Sn4P3 [R-3m], (0001) surface by RPBE → adsorption energy of H by RPBE 0.31 eV, adsorption energy of OH by RPBE 0.24 eV, adsorption energy of H less that of OH by RPBE 0.07 eV